First-principles data

Si(110) slab with H atoms on the remaining surface sites, band of the Si-N stretch of NH2 bonded to Si (mixed with the motion of the slab's own bonds; one mode per cell) at the reacting site after the step NH3(g) → NH2* + H* (at two bonded surface atoms (bare Si and bare Si)), lateral cell size 1.3 nm² | GGA-PBEsol (remark: the product may have lower forms) | harmonic wavenumber 807 cm-1
α-cristobalite SiO2(101) with 4.9 single silanols per nm², band of the Si-O stretch of OH bonded to Si (mixed with the motion of the slab's own bonds; the lower in wavenumber of 2 such; one mode per cell) at the reacting site after the step O-H* + Hf(MeCp)2Me(OMe) → O-Hf(MeCp)2(OMe)* + CH4, 1.6 nm² cell | r²SCAN+rVV10 (remark: such values missed their lab check in r2SCAN+rVV10; the product may have lower forms) | harmonic wavenumber 941 cm-1 | harmonic wavenumber with D in place of H 938 cm-1